Simulation summary

| formula | space group | theory | largest atomic moment [μB] | magnetisation [T] | lead of parallel spins over the best other order [meV per magnetic atom] |
|---|---|---|---|---|---|
| Na2PuF6 | P-3 | HSE06 hybrid DFT | 3.55 | 0.40 | 0.0 |